According to r2SCAN+rVV10, NbAu2 (P6/mmm) has an electronic DOS in a window of about ±0.4 eV centered on the Fermi energy of 0.335 states/eV per atom.
At the PBEsol level, a neutral Ag-site vacancy (site 1 of 3) in Ba4Ag3Ga (Pmm2) (cell size N_atoms = 32) shows an electronic DOS in a window of about ±0.4 eV centered on the Fermi energy of 0.840 states/eV per atom.
According to AM05, ordered Hf0.5Zr0.5Ag (P4mm) has an electronic DOS in a window of about ±0.4 eV centered on the Fermi energy of 0.532 states/eV per atom.
At the PBEsol level, VFe2Pt6 (Fmmm) (remark: doubtful) shows an electronic DOS in a window of about ±0.4 eV centered on the Fermi energy of 0.738 states/eV per atom, a spin polarization near the Fermi level of -26.50 % and a maximum atom-resolved spin moment of 2.777 μB.
At the PBEsol level, ScNi2P2 (P-3m1) shows an electronic DOS in a window of about ±0.4 eV centered on the Fermi energy of 0.697 states/eV per atom.
According to r2SCAN+D3(BJ), Ta13W3 (Amm2) has an electronic DOS in a window of about ±0.4 eV centered on the Fermi energy of 1.080 states/eV per atom.
According to PBEsol, YNi2Ga (P6_3/mmc) has an electronic DOS in a window of about ±0.4 eV centered on the Fermi energy of 0.599 states/eV per atom.
At the r2SCAN+rVV10+SOC level, a neutral Bi self-interstitial in Y6PdBi2 (P31m) (cell size N_atoms = 27) (remark: doubtful: a label or description may not fit the structure that was computed) shows an electronic DOS in a window of about ±0.4 eV centered on the Fermi energy of 1.012 states/eV per atom.